First-principles data

PBEsol predicts that the band of the O-H stretch of hydrogen-bonded OH bonded to Si (2 modes per cell) at the reacting site before the step Hf-O-H* + TiCl4 → Hf-O-TiCl3* + HCl (earlier: HfCl4 binds at O-H and loses Cl as HCl, then H2O replaces the grafted group's Cl with OH, releasing HCl (three times)) on α-cristobalite SiO2(101) with 4.9 single silanols per nm² (1.6 nm² cell) (remark: not checked against measurements) has an infrared intensity (per cell, field normal to the surface) of 540 km/mol.